baddeleyite-type hafnium(IV) oxide, complex formed by lanthanum replacing hafnium and scandium replacing hafnium | DFT (r2SCAN) | binding energy (positive if they attract) (La_Hf(-1) + Sc_Hf(-1) → La_Hf–Sc_Hf(-2)): -0.11 eV